We ran PBEsol ΔSCF on r2SCAN+rVV10 geometries on a surface Hf atom (bonded to 5 O, and to F of the adsorbate; 1.3 Å below the adsorbate-free surface's top heavy atom) beside reacted NF3 (split into NO (with O from the slab, on O) and 3 × F (on Hf)) on HfO2(001) (monoclinic, hydroxylated, bridging OH at 7.6 nm⁻²) (at a coverage of 0.95/nm²) (remark: its lab check passed, but had no case like this; its calibration, in a metal, may not carry over; other products may be lower; less sure for a transition metal in a compound) and found that its Hf 4f7/2 BE (vs. E_vac of the adsorbate-free surface, one-point calibration to experiment) is 21.05 eV.